Calculated properties

## Ti5Al11 (P4mm), +2.4% strain applied along the [110] axis
optB88-vdW results
D(E) averaged from about 0.4 eV below to about 0.4 eV above EF: 0.482 states/eV per atom

## MnNi7 (R-3m)
PBEsol+DMFT results
theoretical energy band gap: 0.00 eV

## MoP (P-6m2), -2% biaxial strain in the (11-20) plane
r2SCAN results
D(E) averaged from about 0.2 eV below to about 0.2 eV above EF: 0.386 states/eV per atom
Fermi velocity averaged over the Fermi surface: 6.229 10⁵ m/s
strain energy per atom: 17.93 meV per atom
average of the two in-plane principal stresses (tension taken as positive): -10.03 GPa

## YLuFe2CGe2 (Cm)
r2SCAN results
cell volume per atom: 15.6 Å³ per atom

## Pt4SiGe3 (Pm), -1% biaxial strain in the (100) plane
MACE-MPA-0 (machine-learned potential) results
strain energy per atom: 1.774 meV per atom
average of the two in-plane principal stresses (tension taken as positive): -1.739 GPa

## Sc3TiSn2N2 (P3m1)
r²SCAN+SOC results
ΔEf: -1.35 eV atom⁻¹

## Na2CuCl3 (I4/mmm)
TASK results
remark: doubtful
hole conductivity effective mass (directional harmonic mean): 3.017 m₀

## NbCu3Al (Cmcm), -1.5% strain applied along the [001] axis
PBEsol results
D(E) averaged from about 0.2 eV below to about 0.2 eV above EF: 0.461 states/eV per atom
strain energy per atom: 0.727 meV per atom
uniaxial stress (+ tensile, − compressive): -1.317 GPa

## As2S2Se (Immm)
MS-B86bl results
ΔEf: 0.08 eV atom⁻¹

## YScAu2Si2 (P3m1)
PET-MAD-S 1.6 (machine-learned potential) results
remark: without LO-TO splitting
ω_max(Γ): 314 cm⁻¹

## HgBe3S3Te (P3m1)
MACE-MPA-0 (machine-learned potential) results
cell volume per atom: 19.4 Å³ per atom

## Sc2CuIn3 (P3m1)
PET-OMAD-S (machine-learned potential) results
elastic constant C44: 49.45 GPa
Poisson's ratio νH in the Hill approximation: 0.277
polycrystalline longitudinal elastic wave velocity vl: 4.334 km/s
transverse elastic wave velocity in the polycrystal: 2.406 km/s
Debye temperature from elastic constants: 290.9 K

## ordered In0.8Ga0.2P0.8Sb0.2 (Imm2)
MACE-MPA-0 (machine-learned potential) results
frequency of the lowest Γ-point optical mode (negative values denote imaginary frequencies): 41.38 cm⁻¹

## Rb2KNaCu2As2 (Pm)
PBEsol results
hole conductivity effective mass (directional harmonic mean): 1.595 m₀

## PbSi5CGe5 (P3m1)
HSE06 results
remark: doubtful: it includes the strain energy of another functional's geometry
ΔEf: 0.34 eV atom⁻¹

## Cd5ZnSSe5 (P3m1), -3% biaxial strain in the (0001) plane
HSE06 results
remark: doubtful: two programs disagree under PBEsol
strain energy per atom: 14.66 meV per atom

## Ti3Au3Zn3Al2Ga (P-1), P-1 configuration, 44% heteroatomic pairs
r²SCAN+SOC results
remark: doubtful: it includes the strain energy of another functional's geometry
energy relative to the P-1 ordering with 67% unlike pairs: -1.904 meV per atom

## ordered ScSe0.2S0.8 (Immm), -1.5% strain applied along the [100] axis
LDA results
D(E) averaged from about 0.2 eV below to about 0.2 eV above EF: 0.567 states/eV per atom

## Na2AgCuTe2 (P-6m2)
PBEsol results
ΔEf: -0.44 eV atom⁻¹

## Cd2Pb3S3Se2 (R-3m)
PBEsol results
ΔEf: -0.52 eV atom⁻¹

## Y6As5S (C2/m)
LDA results
D(E) averaged from about 0.4 eV below to about 0.4 eV above EF: 0.175 states/eV per atom

## TiS (P-6m2), at 4 GPa
GW (G₀W₀@PBE) results
theoretical energy band gap: 0.00 eV

## TaNb2W4Mo (R-3m)
MACE-MPA-0 (machine-learned potential) results
Hill shear modulus: 105.3 GPa
Hill Young's modulus EH: 282.8 GPa
elastic constant C11: 434.7 GPa
elastic constant C12: 221.8 GPa
elastic constant C13: 246.7 GPa
elastic constant C33: 391.4 GPa

## K3SeF (Pm-3m)
PET-OMat-S (machine-learned potential) results
Hill shear modulus: 14.21 GPa
Hill Young's modulus EH: 35.05 GPa
elastic constant C11: 48.85 GPa
elastic constant C12: 8.41 GPa
elastic constant C44: 11.19 GPa
Poisson's ratio νH in the Hill approximation: 0.233